Cd2MgZnSTe3 (space group Cm) | LDA (remark: doubtful: it includes the strain energy of another functional's geometry) | energy of mixing from Cd2Zn2STe3 and Cd2Mg2STe3 in the P3m1 structure: 4.187 meV/atom